Simulation summary

formula, case, functional, remark, result
amorphous In-Zn-O with In:Zn = 1:5, "Zn atom (bonded to 4 O at 1.93 to 2.01 Å) (the lower in coupling of 2 such), defect-free, quenched sample 1", LAK on r2SCAN geometries, such values missed their lab check; a learned potential made the glass, zinc-67 quadrupolar coupling C_Q -19.5 MHz
InGaZnO₄ in a low-density amorphous state at 5.53 g/cm³, "Zn atom (bonded to 4 O; 3.79 Å from the defect) at an O vacancy (charge 0; the missing O was bonded to 2 In and 1 Ga; nearest metals Ga at 1.2 Å, In at 1.8 Å, In at 2.6 Å, Ga at 3.3 Å and Zn at 3.6 Å)", LAK on r2SCAN geometries, such values missed their lab check; a learned potential made the glass, zinc-67 quadrupolar coupling C_Q 24.4 MHz
amorphous Ga-Zn-O with Ga:Zn = 1:1, "Zn atom (bonded to 4 O; 3.77 Å from the defect) at interstitial H (charge -1; as a hydroxyl; nearest metals Ga at 2.2 Å, Ga at 2.4 Å, Zn at 2.4 Å, Zn at 2.6 Å and Zn at 2.7 Å)", r²SCAN, "such values missed their lab check; a learned potential made the glass; metals trap two of the electrons, and in HSE06 such forms are almost never as stable as charge +1; includes a lasting rearrangement of the glass", zinc-67 quadrupolar coupling C_Q 17.4 MHz; EFG asymmetry parameter η 0.51
amorphous Ga-Zn oxide (Ga:Zn = 2:1), "Zn atom (bonded to 4 O; 3.00 Å from the defect) at an O vacancy (charge +2; the missing O was bonded to 3 Ga; nearest metals Ga at 2.4 Å, Ga at 2.5 Å, Ga at 2.6 Å, Ga at 2.8 Å and Zn at 3.0 Å)", HSE06 on r2SCAN geometries, such values missed their lab check; a learned potential made the glass; includes a lasting rearrangement of the glass, zinc-67 quadrupolar coupling C_Q -19.2 MHz
"amorphous multicomponent oxide with In, Ga and Zn cations in a mole ratio of 5:1:3", "Zn atom (bonded to 4 O; 2.98 Å from the defect) at an O vacancy (charge +2; the missing O was bonded to 2 In and 2 Zn; nearest metals In at 2.4 Å, Zn at 2.5 Å, Zn at 2.5 Å, In at 2.7 Å and Zn at 3.0 Å)", LAK on r2SCAN geometries, such values missed their lab check; a learned potential made the glass, zinc-67 quadrupolar coupling C_Q 15.6 MHz
"amorphous multicomponent oxide with In, Ga and Zn cations in a mole ratio of 10:1:1", "Zn atom (bonded to 4 O at 1.90 to 2.01 Å), defect-free, quenched sample 1", r²SCAN, "such values missed their lab check; a learned potential made the glass; the sign means little, as η is near 1", zinc-67 quadrupolar coupling C_Q 17.9 MHz; EFG asymmetry parameter η 0.99
amorphous In-Zn-O with In:Zn = 1:2, "Zn atom (bonded to 4 O; 2.53 Å from the defect) at interstitial H (charge -1; as H on metal; nearest metals Zn at 1.5 Å, In at 2.2 Å, Zn at 2.5 Å, In at 2.6 Å and Zn at 2.8 Å)", LAK on r2SCAN geometries, such values missed their lab check; a learned potential made the glass; usually not the lowest form at this charge; includes a lasting rearrangement of the glass, zinc-67 quadrupolar coupling C_Q 15.7 MHz
amorphous Ga-Zn-O with Ga:Zn = 1:5, "Zn atom (bonded to 4 O; to 3 O without the defect; 3.78 Å from the defect) at an O vacancy (charge 0; the missing O was bonded to 4 Zn; nearest metals Zn at 1.5 Å, Zn at 1.6 Å, Zn at 2.3 Å, Zn at 2.4 Å and Zn at 3.6 Å)", LAK on r2SCAN geometries, such values missed their lab check; a learned potential made the glass, zinc-67 quadrupolar coupling C_Q 41.1 MHz
amorphous Ga-Zn-O with Ga:Zn = 5:1, "Zn atom (bonded to 5 O at 1.95 to 2.18 Å), defect-free, quenched sample 1", r2SCAN with semicore states, such values missed their lab check; a learned potential made the glass, zinc-67 quadrupolar coupling C_Q 21.5 MHz
"amorphous multicomponent oxide with In, Ga and Zn cations in a mole ratio of 1:3:6", "Zn atom (bonded to 4 O; 2.86 Å from the defect) at an O vacancy holding one H (charge -1; as H on metal; the missing O was bonded to 2 Ga and 1 Zn; nearest metals Ga at 1.8 Å, Zn at 2.0 Å, Ga at 2.4 Å, Zn at 2.5 Å and Zn at 3.1 Å)", LAK on r2SCAN geometries, "such values missed their lab check; a learned potential made the glass; it may ionize in a larger cell; metals trap two of the electrons, and in HSE06 such forms are almost never as stable as charge +1", zinc-67 quadrupolar coupling C_Q -19.9 MHz
"amorphous multicomponent oxide with In, Ga and Zn cations in a mole ratio of 4:2:3", "Zn atom (bonded to 4 O; 2.95 Å from the defect) at interstitial H (charge -1; as H on metal; nearest metals Zn at 1.8 Å, In at 1.9 Å, Zn at 3.0 Å, Zn at 3.1 Å and In at 3.2 Å)", HSE06 on r2SCAN geometries, such values missed their lab check; a learned potential made the glass; usually not the lowest form at this charge, zinc-67 quadrupolar coupling C_Q -21.3 MHz
amorphous In-Zn-O with In:Zn = 1:3, "Zn atom (bonded to 5 O at 1.98 to 2.47 Å), defect-free, quenched sample 3", r2SCAN with semicore states, such values missed their lab check; a learned potential made the glass, zinc-67 quadrupolar coupling C_Q 18.9 MHz
"amorphous multicomponent oxide with In, Ga and Zn cations in a mole ratio of 1:1:4", "Zn atom (bonded to 5 O at 1.92 to 2.27 Å), defect-free, quenched sample 3", LAK on r2SCAN geometries, such values missed their lab check; a learned potential made the glass, zinc-67 quadrupolar coupling C_Q -16.9 MHz
amorphous In-Zn-O with In:Zn = 1:1, "Zn atom (bonded to 4 O at 1.94 to 2.00 Å), defect-free, quenched sample 2", HSE06 on r2SCAN geometries, "such values missed their lab check; a learned potential made the glass; the sign means little, as η is near 1", zinc-67 quadrupolar coupling C_Q -16.7 MHz
"amorphous multicomponent oxide with In, Ga and Zn cations in a mole ratio of 1:1:2", "Zn atom (bonded to 4 O at 1.92 to 2.01 Å), defect-free, quenched sample 2", r²SCAN, such values missed their lab check; a learned potential made the glass, zinc-67 quadrupolar coupling C_Q 21.1 MHz; EFG asymmetry parameter η 0.66
"amorphous multicomponent oxide with In, Ga and Zn cations in a mole ratio of 1:3:2", "Zn atom (bonded to 4 O at 1.91 to 2.14 Å), defect-free, quenched sample 5", HSE06 on r2SCAN geometries, such values missed their lab check; a learned potential made the glass, zinc-67 quadrupolar coupling C_Q 30.6 MHz